Rh2ZnIn2 in P4/mbm by SevenNet-l3i5 (machine-learned potential) => volume 18 Å³/atom